Computed values

optB88-vdW predicts that dhcp palladium has an average electron speed at the Fermi level of 2.224 10⁵ m/s and an energy relative to the face-centred cubic (fcc) structure of 13.44 meV per atom.

WC+SOC gives MgScCuPt (P4mm) (remark: doubtful) an average electron speed at the Fermi level of 5.483 10⁵ m/s.

OFR2 gives Sr$_2$Y (I4/mmm) (on the lattice of Sr2Ca) an average electron speed at the Fermi level of 1.577 10⁵ m/s.

r2SCAN+D3(BJ) predicts that copper(II) selenide (Pmmn) (on the lattice of CuTe) (remark: doubtful) has an average electron speed at the Fermi level of 4.214 10⁵ m/s.